Computed values

delta-tungsten mononitride, +1.8% shear strain between [1-100] and [11-20] by DFT-PBEsol => density of states within about 0.2 eV of the Fermi level 0.494 states/eV per atom, mean Fermi velocity 7.322 10⁵ m/s, energy relative to the unstrained cell 2.599 meV/atom, shear stress 4.572 GPa
LuCuSi (P6_3mc, #186), +2% biaxial strain in the (0001) plane by DFT-PBEsol => density of states within about 0.2 eV of the Fermi level 0.174 states/eV per atom, energy relative to the unstrained cell 8.953 meV/atom, mean in-plane stress, positive in tension 4.280 GPa
Y2RuZn (P4/mmm, #123) by revTPSS => density of states within about 0.2 eV of the Fermi level 0.676 states/eV per atom
La2Pd2PSbO2 (P4mm, #99) by optPBE-vdW => density of states within about 0.2 eV of the Fermi level 0.459 states/eV per atom
In2Ga2NSb3 (P3m1, #156), +3.6% shear strain between [11-20] and [0001] by hybrid DFT (HSE06) => density of states within about 0.2 eV of the Fermi level 0.111 states/eV per atom, energy relative to the unstrained cell 2.675 meV/atom, shear stress 0.888 GPa
TiZrZn2 (Fm-3m) by DFT-PBEsol => density of states within about 0.2 eV of the Fermi level 0.346 states/eV per atom, shear modulus (Hill average) 50.46 GPa, Young's modulus (Hill average) 133.0 GPa, elastic constant C11 150.4 GPa, elastic constant C12 107.9 GPa, elastic constant C44 88.86 GPa
Ni2PdSn (Cmcm), on the lattice of Ni2AuSn by DFT (LDA) => density of states within about 0.2 eV of the Fermi level 0.672 states/eV per atom
CaCoMnGe2 (I-4m2) by DFT (LDA) => density of states within about 0.2 eV of the Fermi level 0.686 states/eV per atom, spin polarisation near the Fermi level -40.50 %, largest spin moment on one atom 2.162 μB
Nb2AuC (P6_3/mmc, #194) by DFT (LDA) => density of states within about 0.2 eV of the Fermi level 0.501 states/eV per atom
Pd5In (P4/mmm), on the lattice of Au5In by r2SCAN+SOC => density of states within about 0.2 eV of the Fermi level 1.083 states/eV per atom
PdAg (P-6m2, #187) by TPSS => density of states within about 0.2 eV of the Fermi level 0.477 states/eV per atom, mean Fermi velocity 6.673 10⁵ m/s
Ru5Al (P-62m, #189) by hybrid DFT (HSE06) => density of states within about 0.2 eV of the Fermi level 0.926 states/eV per atom
Zr4CoAg (P4/mmm, #123) by DFT (r2SCAN) => density of states within about 0.2 eV of the Fermi level 0.536 states/eV per atom, spin polarisation near the Fermi level -13.44 %, largest spin moment on one atom 1.509 μB
YRhCuSi2 (I-4m2, #119) by DFT-PBEsol => density of states within about 0.2 eV of the Fermi level 0.585 states/eV per atom, shear modulus (Hill average) 64.62 GPa, Young's modulus (Hill average) 168.9 GPa, elastic constant C11 217.8 GPa, elastic constant C12 80.52 GPa, elastic constant C13 123.8 GPa
CaScZn4 (F-43m, #216) by hybrid DFT (HSE06) => density of states within about 0.2 eV of the Fermi level 0.347 states/eV per atom
Sc3Sb2Se (Immm, #71) by DFT-PBEsol => density of states within about 0.2 eV of the Fermi level 0.373 states/eV per atom, shear modulus (Hill average) 44.10 GPa, Young's modulus (Hill average) 111.0 GPa, Poisson's ratio (Hill average) 0.259, longitudinal speed of sound in a polycrystal 4.945 km/s, transverse speed of sound in a polycrystal 2.821 km/s
CdCuOS (P4/nmm, #129), -0.75% biaxial strain in the (100) plane by r2SCAN+SOC => density of states within about 0.2 eV of the Fermi level 0.245 states/eV per atom, energy relative to the unstrained cell 0.466 meV/atom, mean in-plane stress, positive in tension -0.730 GPa
RuCo2Al3 (P4/mmm, #123) by hybrid DFT (HSE06) => density of states within about 0.2 eV of the Fermi level 0.203 states/eV per atom
TaRu3 (P6_3/mmc, #194) by hybrid DFT (HSE06) => density of states within about 0.2 eV of the Fermi level 0.744 states/eV per atom
Ti3Ru3BP2 (P-62m, #189), on the lattice of Sc3Ru3BP2 by r2SCAN+SOC => density of states within about 0.2 eV of the Fermi level 0.920 states/eV per atom
GaAl3N3As (P3m1), -2.4% biaxial strain in the (0001) plane, other dimensions held by DFT (r2SCAN) => density of states within about 0.2 eV of the Fermi level 0.150 states/eV per atom, mean in-plane stress, positive in tension -8.405 GPa
PbGe7 (P-4m2) by optB86b-vdW => density of states within about 0.2 eV of the Fermi level 0.129 states/eV per atom
Y3SbTe2 (Immm, #71) by DFT (r2SCAN) => density of states within about 0.2 eV of the Fermi level 0.468 states/eV per atom
La2Bi (I4/mmm, #139) by DFT (LDA) => density of states within about 0.2 eV of the Fermi level 1.437 states/eV per atom
Al2HfZn3 (P4/mmm, #123) by DFT-PBEsol => density of states within about 0.2 eV of the Fermi level 0.410 states/eV per atom, Drude plasma energy (mean over directions) 6.252 eV, Drude plasma energy (in the basal plane) 7.377 eV, Drude plasma energy (along c) 2.904 eV, resistivity times mean free path, ρλ (mean over directions) 11.34 10⁻¹⁶ Ω m², resistivity times mean free path, ρλ (in the basal plane) 8.490 10⁻¹⁶ Ω m²
Ta2Ti2GeSi (P4mm, #99), +2.25% shear strain between [110] and [001] by DFT-PBEsol => density of states within about 0.2 eV of the Fermi level 0.555 states/eV per atom, energy relative to the unstrained cell 1.999 meV/atom, shear stress 1.863 GPa
Zn3Ge5 (R-3m) by LAK (remark: doubtful) => density of states within about 0.2 eV of the Fermi level 0.318 states/eV per atom
Ta5Ru3 (P4/mmm, #123) by hybrid DFT (HSE06) (remark: doubtful: the average over energy may be far from the value at the Fermi level itself, and can even change the other way) => density of states within about 0.2 eV of the Fermi level 0.779 states/eV per atom
TaNi2Si2 (I4/mmm, #139) by vdW-DF2 => density of states within about 0.2 eV of the Fermi level 0.497 states/eV per atom
Ba2BiO6 (Fm-3m, #225) by DFT (LDA) (remark: doubtful: a missing or small moment may come from starting with too little spin, or none) => density of states within about 0.2 eV of the Fermi level 1.483 states/eV per atom
Cu3SbS4 (P-43m), on the lattice of Cu3AsS4 by SCAN => density of states within about 0.2 eV of the Fermi level 0.185 states/eV per atom
LaRuC2 (Cmcm, #63) by DFT-PBEsol => density of states within about 0.2 eV of the Fermi level 0.570 states/eV per atom, shear modulus (Hill average) 85.51 GPa, Young's modulus (Hill average) 218.9 GPa, Poisson's ratio (Hill average) 0.280, longitudinal speed of sound in a polycrystal 5.962 km/s, transverse speed of sound in a polycrystal 3.297 km/s